First-principles data

We ran r²SCAN+rVV10 on C26H30Cl2F2N4O2Pd (space group P-1) and found that its mean Bader charge (F) is -0.69 e. When BaYb2Sb2 (space group P-3m1) is calculated with r²SCAN+rVV10, the mean Bader charge (Ba) is 1.32 e, the mean Bader charge (Yb) is 1.30 e and the mean Bader charge (Sb) is -1.96 e. We ran r²SCAN on NiRhP (space group P-62m) and found that its mean Bader charge (Ni) is 0.21 e, its mean Bader charge (Rh) is 0.02 e and its mean Bader charge (P) is -0.23 e. We ran r²SCAN+rVV10 on vacancy-ordered double perovskite Cs2RuBr6 and found that its mean Bader charge (Cs) is 0.85 e, its mean Bader charge (Ru) is 1.12 e and its mean Bader charge (Br) is -0.47 e. We ran r²SCAN on LiTb5Sn3 (space group P63/mcm) and found that its mean Bader charge (Li) is 0.84 e, its mean Bader charge (Tb) is 1.15 e and its mean Bader charge (Sn) is -2.19 e. We ran r²SCAN on BaTiTeO6 (space group P-31c) and found that its mean Bader charge (Ba) is 1.72 e, its mean Bader charge (Ti) is 2.35 e, its mean Bader charge (Te) is 3.42 e and its mean Bader charge (O) is -1.25 e. We ran r²SCAN on Zr4CoSi (space group P4/mcc) and found that its mean Bader charge (Zr) is 0.84 e, its mean Bader charge (Co) is -1.71 e and its mean Bader charge (Si) is -1.64 e. We ran r²SCAN on Ti2MnRh9 (space group P4/mmm) and found that its mean Bader charge (Ti) is 1.57 e, its mean Bader charge (Mn) is 0.91 e and its mean Bader charge (Rh) is -0.45 e. We ran r²SCAN on K4NaHg3F12 (space group Im-3m) and found that its mean Bader charge (K) is 0.92 e, its mean Bader charge (Na) is 0.90 e, its mean Bader charge (Hg) is 1.40 e and its mean Bader charge (F) is -0.73 e. We ran r²SCAN on CuZnSe2 (space group Cm) and found that its mean Bader charge (Cu) is 0.51 e, its mean Bader charge (Zn) is 0.80 e and its mean Bader charge (Se) is -0.65 e. When La2MgPd4Si3 (space group P-4m2) is calculated with r²SCAN, the mean Bader charge (La) is 1.57 e, the mean Bader charge (Mg) is 1.52 e, the mean Bader charge (Pd) is -1.14 e and the mean Bader charge (Si) is -0.04 e. When CaNiRuAs2 (space group I-4m2) is calculated with r²SCAN, the mean Bader charge (Ca) is 1.44 e, the mean Bader charge (Ni) is 0.05 e, the mean Bader charge (Ru) is -0.22 e and the mean Bader charge (As) is -0.63 e. When Ca2Ag3In2 (space group C2/m) is calculated with r²SCAN, the mean Bader charge (Ca) is 1.39 e, the mean Bader charge (Ag) is -0.64 e and the mean Bader charge (In) is -0.43 e. We ran r²SCAN+rVV10 on Mg2CdZnSe4 (space group I-42m) and found that its mean Bader charge (Mg) is 1.65 e, its mean Bader charge (Cd) is 0.81 e, its mean Bader charge (Zn) is 0.84 e and its mean Bader charge (Se) is -1.24 e. We ran r²SCAN+rVV10 on KYCl4 (space group P2/c) and found that its mean Bader charge (K) is 0.87 e, its mean Bader charge (Y) is 2.18 e and its mean Bader charge (Cl) is -0.76 e. We ran r²SCAN+U+rVV10 on K2MnI2Br4 (space group C2/m) and found that its mean Bader charge (K) is 0.86 e, its mean Bader charge (Mn) is 1.34 e, its mean Bader charge (I) is -0.39 e and its mean Bader charge (Br) is -0.57 e. We ran r²SCAN on ScPdAuSn (space group F-43m) and found that its mean Bader charge (Sc) is 1.63 e, its mean Bader charge (Pd) is -0.85 e, its mean Bader charge (Au) is -1.10 e and its mean Bader charge (Sn) is 0.32 e. When La2Ir3AlSi4 (space group P-4m2) is calculated with r²SCAN, the mean Bader charge (La) is 1.57 e, the mean Bader charge (Ir) is -1.90 e, the mean Bader charge (Al) is 1.75 e and the mean Bader charge (Si) is 0.20 e. We ran r²SCAN on CoGa3 (space group Pnma) and found that its mean Bader charge (Co) is -0.58 e and its mean Bader charge (Ga) is 0.19 e. When Hf3Pt12Sn (space group P4/mmm) is calculated with r²SCAN, the mean Bader charge (Hf) is 2.01 e, the mean Bader charge (Pt) is -0.60 e and the mean Bader charge (Sn) is 1.18 e. We ran r²SCAN on Y3Ag3SbS8 (space group R-3m) and found that its mean Bader charge (Ag) is 0.52 e, its mean Bader charge (Y) is 2.02 e, its mean Bader charge (Sb) is 1.49 e and its mean Bader charge (S) is -1.14 e. When Sc8RuSn2 (space group Immm) is calculated with r²SCAN, the mean Bader charge (Sc) is 1.14 e, the mean Bader charge (Ru) is -3.83 e and the mean Bader charge (Sn) is -2.63 e. We ran r²SCAN+U on Tl2CuNiCl6 (space group I4/mmm) and found that its mean Bader charge (Tl) is 0.80 e, its mean Bader charge (Cu) is 1.01 e, its mean Bader charge (Ni) is 1.19 e and its mean Bader charge (Cl) is -0.63 e. We ran r²SCAN+U+rVV10 on Cu2Fe2Br7 (space group C2/c) and found that its mean Bader charge (Cu) is 0.65 e, its mean Bader charge (Fe) is 1.22 e and its mean Bader charge (Br) is -0.53 e. We ran r²SCAN on HfNb4Sb4 (space group I4/m) and found that its mean Bader charge (Hf) is 1.02 e, its mean Bader charge (Nb) is 0.59 e and its mean Bader charge (Sb) is -0.85 e. We ran r²SCAN+rVV10 on CsBiBe2Cl8 (space group R-3) and found that its mean Bader charge (Cs) is 0.89 e, its mean Bader charge (Bi) is 1.80 e, its mean Bader charge (Be) is 1.72 e and its mean Bader charge (Cl) is -0.77 e. We ran r²SCAN on BaMgPdZn2 (space group Imm2) and found that its mean Bader charge (Ba) is 1.19 e, its mean Bader charge (Mg) is 1.38 e, its mean Bader charge (Pd) is -1.43 e and its mean Bader charge (Zn) is -0.57 e. We ran r²SCAN on Ca7Ge3N2 (space group Cmmm) and found that its mean Bader charge (Ca) is 1.35 e, its mean Bader charge (Ge) is -1.78 e and its mean Bader charge (N) is -2.05 e. When Sr3Pd3Sb (space group Cmcm) is calculated with r²SCAN, the mean Bader charge (Sr) is 1.33 e, the mean Bader charge (Pd) is -1.09 e and the mean Bader charge (Sb) is -0.71 e. When Sr2Ca3Mg2 (space group Cmmm) is calculated with r²SCAN, the mean Bader charge (Sr) is 0.79 e, the mean Bader charge (Ca) is 0.71 e and the mean Bader charge (Mg) is -1.86 e. We ran r²SCAN+rVV10 on RbAuSe2S (space group C2/c) and found that its mean Bader charge (Rb) is 0.84 e, its mean Bader charge (Au) is -0.08 e, its mean Bader charge (Se) is -0.18 e and its mean Bader charge (S) is -0.40 e. When Au6Ge2Bi (space group C2/m) is calculated with r²SCAN, the mean Bader charge (Au) is -0.32 e, the mean Bader charge (Ge) is 0.60 e and the mean Bader charge (Bi) is 0.72 e.